| Formula | System | Functional | Remark | Shortest bond length Si-O [Å] | Longest bond length Si-O [Å] | Bond length Si-O (to the adsorbate) [Å] |
|---|---|---|---|---|---|---|
| α-cristobalite SiO2(101) with 4.9 Si-H per nm² | surface Si atom (bonded to 3 O, and to O of the adsorbate; 0.5 Å below the adsorbate-free surface's top heavy atom) beside reacted atomic O (turned into OH (with H from the slab, on Si)), adsorbed at an areal density of 0.61/nm² | r2SCAN+rVV10 | other products may be lower | 1.61 | 1.62 | 1.62 |